With optB86b-vdW, we obtain for CoCu in P-6m2, #187 (remark: doubtful: it includes the strain energy of another functional's geometry) an enthalpy of formation of 0.2 eV per atom.
With MACE-MPA-0+D3(BJ) (machine-learned potential), we obtain for Mg4ZnO5 in C2/m an enthalpy of formation of -2.7 eV per atom.